crystal & symmetry & case & functional & result \\
\hline
Mg2SrO3 & Immm & (010) facet, slab thickness = 8.3 Å & PBEsol+D3 & ionization energy 4.2 eV \\
ZnGeN2 & R3m & - & PBEsol & formation enthalpy -0.1 eV per atom \\